{"formula": "gas-phase dissociative ionization e⁻ + GeMe(NH2) → GeMe⁺ + NH2 + 2 e⁻", "xc": "CCSD(T)//ωB97X-D3(BJ)", "remark": "not checked against measurements", "0 K thermochemical limit for the reaction [eV]": 10.81}
{"formula": "reaction CF3CF=CH2(g) + e⁻ → CH2CFCF2⁺(g) + F⁻(g) + e⁻", "case": "parent molecule: 2,3,3,3-tetrafluoropropene", "xc": "CCSD(T)//ωB97X-D3(BJ)", "remark": "not checked against measurements", "0 K thermochemical limit for the reaction [eV]": 9.80}
{"formula": "electron ionization of gaseous Sr(OH)2 with neutral loss of Sr(OH) to leave OH⁺ and 2 free electrons", "xc": "r2SCAN-D4//ωB97X-D3(BJ)", "remark": "not checked against measurements", "0 K thermochemical limit for the reaction [eV]": 17.35}
{"formula": "the gas-phase dissociative electron attachment e⁻ + SnF(NH2)2 → SnF(NH2)⁻ + NH2", "xc": "PBE0-D3(BJ)//ωB97X-D3(BJ)", "remark": "not checked against measurements", "0 K thermochemical limit for the reaction [eV]": 0.57}
{"formula": "gas-phase negative ion formation via e⁻ + GeFBr2 → GeFBr⁻ + Br", "xc": "CCSD(T)//ωB97X-D3(BJ)", "remark": "not checked against measurements", "0 K thermochemical limit for the reaction [eV]": 0.02}
{"formula": "Cr⁻ + H channel of DEA to gaseous CrH", "xc": "PBE0-D3(BJ)//ωB97X-D3(BJ)", "remark": "not checked against measurements", "0 K thermochemical limit for the reaction [eV]": 1.75}
{"formula": "gas-phase dissociative electron attachment e⁻ + Rh(thd)(CO) → Rh(CO)⁻ + thd", "case": "thd: 2,2,6,6-tetramethyl-3,5-heptanedionato", "xc": "ωB97M-V//ωB97X-D3(BJ)", "remark": "not checked against measurements", "0 K thermochemical limit for the reaction [eV]": 2.56}
{"formula": "the gas-phase dissociative ionization e⁻ + SnCl(NH2) → Sn(NH2)⁺ + Cl + 2 e⁻", "xc": "PBE0-D3(BJ)//ωB97X-D3(BJ)", "remark": "not checked against measurements", "0 K thermochemical limit for the reaction [eV]": 10.72}
{"formula": "gas-phase EI fragmentation MoF2(OH) + e⁻ → [MoF(OH)]⁺ + F + 2e⁻", "xc": "CCSD(T)//ωB97X-D3(BJ)", "remark": "not checked against measurements", "0 K thermochemical limit for the reaction [eV]": 13.31}
{"formula": "gas-phase dissociative electron attachment e⁻ + Co(EtCp)H → CoH⁻ + EtCp", "xc": "B2GP-PLYP-D3(BJ)//ωB97X-D3(BJ)", "remark": "not checked against measurements; a ground state's spin is unsure", "0 K thermochemical limit for the reaction [eV]": 2.99}
{"formula": "gas-phase EI fragmentation BH2F + e⁻ → [BH2]⁺ + F + 2e⁻", "xc": "PBE0-D3(BJ)//ωB97X-D3(BJ)", "remark": "not checked against measurements", "0 K thermochemical limit for the reaction [eV]": 15.54}
{"formula": "the gas-phase dissociative electron attachment e⁻ + SeHF → SeF + H⁻", "xc": "ωB97M-V//ωB97X-D3(BJ)", "remark": "not checked against measurements", "0 K thermochemical limit for the reaction [eV]": 2.26}